Calculated properties

[LDA] Tl2WCl6 (space group Fm-3m), (111) surface, 5.8 Å film (remark: doubtful: it includes the strain energy of another functional's geometry): γ_surf = 0.13 J/m2
[GGA-PBEsol] WRh3(0001) surface (space group #194), 4.3-Å-thick slab: γ_surf = 2.62 J/m2
[GGA-PBE] wurtzite aluminum nitride(10-10) surface (space group #186), 8.1-Å-thick slab: γ_surf = 2.09 J/m2
[PET-OMAD-S (machine-learned potential)] Nb2CN (space group R-3m), (10-10) surface, 4.5 Å film: γ_surf = 3.06 J/m2
[PET-OMat-S (machine-learned potential)] AuSb2 (space group Pa-3), (001) surface, 13.3 Å film: γ_surf = 0.32 J/m2
[PET-OMAD-S (machine-learned potential)] beta-Sn3N4 (space group P63/m), (0001) surface, 8.6 Å film: γ_surf = 1.67 J/m2
[GGA-PBE] PtPdSi(110) surface (space group #216), 4.1-Å-thick slab: γ_surf = 1.30 J/m2
[SevenNet-0 (machine-learned potential)] HfZrN(100) surface (space group #65), 3.7-Å-thick slab: γ_surf = 1.88 J/m2